Computed values

According to r2SCAN+rVV10, monoclinic C6H8CuN10O2 [#14] has a mean electron mass of 15.00 electron masses.

According to r2SCAN meta-GGA, Mg13Co [C2/m] has a volume of 21.2 Å³ per atom.

According to r2SCAN shifted to the HSE06 gap, rhombohedral lutetium magnesium chromium sulfide (Lu3Mg2CrS8) [#166] has a computed onset above band gap of 0.34 eV, an onset of direct absorption at 10 per μm of 3.09 eV, a direct absorption at 589 nm of 0.00 per μm and an efficiency of an ideal solar cell 0.5 μm thick by direct absorption of 6.6 %.

At the r2SCAN meta-GGA level, Ta3MoGa2C2 [P3m1] shows a mean interband ε2 from 800 to 2500 nm of 33.

At the r2SCAN meta-GGA level, tetragonal intermetallic Rh3PtZn4 [#123] shows a resistivity times mean free path along worst axis of 16.5 ×10⁻¹⁶ Ω m².

At the r2SCAN meta-GGA level, Li7(NH)3(NH2) [Pna21] shows an electron mass (along b) of 0.54 m_e, an electron mass (along a) of 0.55 m_e and an electron mass (along c) of 0.58 m_e.

At the r2SCAN+U shifted to the HSE06 gap level, triclinic strontium cobalt scandium oxide (Sr6Co3ScO12) [#1] shows an onset of direct absorption at 1 per μm of 2.93 eV, a computed onset above band gap of 0.10 eV, an onset of direct absorption at 10 per μm of 3.65 eV, a direct absorption at 589 nm of 0.00 per μm and an efficiency of an ideal solar cell 0.5 μm thick by direct absorption of 5.2 %.

At the r2SCAN+SOC level, Co5Ni [P-62m] shows an orbital moments (spins along c, Ni) of 0.045 μB and an orbital moments (spins along a, Ni) of 0.037 μB.